{"compound": "orthorhombic Hf2Pt2CuZn", "space_group": "No. 72", "method": "DFT-r2SCAN", "lightness (L*)": 80, "CIELAB a* (+ red, − green)": -2, "color parameter b*": 6, "CIELAB chroma": 6}
{"compound": "VWMn4", "space_group": "F-43m", "method": "DFT-r2SCAN", "site-averaged V spin moment (incl. induced contributions) [μB]": 0.94, "site-averaged Mn spin moment (incl. induced contributions) [μB]": 2.04}